First-principles data

half-Heusler BiRhZr
functional: r2SCAN+D4
density: 10.26 g/cm³
energy above competing phases: -231 meV/atom

Br₇Ir₃Te (space group P3m1)
functional: r2SCAN+rVV10
exfoliation energy: 15.0 meV/Å²

DyLi₅S₄ (space group R3̄m), compare: mixture
functional: LDA against the same mixture
energy in LDA above the mixture of its competing phases: 48 meV per atom

Ba₂NaTe₃ (space group C2/m)
functional: HSE06
calculated least direct gap: 1.38 eV

B₂HfPt₃ (space group P6/mmm)
functional: r2SCAN
volume: 13.5 Å³ per atom

AsGeS (space group P3̄m1)
functional: r2SCAN+D4
net magnetic moment: 0.00 μB per atom

AlCr₂O₆V (space group R3)
functional: r2SCAN+U
density: 4.84 g/cm³
energy above competing phases: 21 meV/atom

Br₂Eu₈O₉ (space group P3̄m1)
functional: PBE
volume: 19.0 Å³ per atom

BaMn2P2 (space group P-3m1)
functional: r2SCAN
density: 4.48 g/cm³
cohesive energy: 4.00 eV/atom

Se₄SiSr₂ (space group Ama2)
functional: a fit to the RPA's screening (on r2SCAN's bands)
inverse range of the screening: 1.21 Å⁻¹

Li₃S₄Sb (space group P4̄3m)
functional: PBE
volume: 29.5 Å³ per atom

RhTe2 (space group Pa-3)
functional: PBE
bulk modulus: 97 GPa

Ba₃CaMn₃O₉ (space group P6̄m2)
functional: r2SCAN+U
formation energy: -2.62 eV per atom

CeTiGe (space group I4/mmm)
functional: r2SCAN
largest atomic moment: 1.16 μB
magnetisation: 0.51 T
size of the spin polarisation at Fermi level: 66 %
lead of parallel spins over the best other order: 43 meV per magnetic atom

Cl₃MgNa (space group R3̄)
functional: diffusion Monte Carlo on cohesion (with LDA's fixed nodes)
cohesive energy by diffusion Monte Carlo: 3.52 eV per atom

FeO₃Tc (space group Pnma)
functional: r2SCAN+U
net magnetic moment: 0.00 μB per atom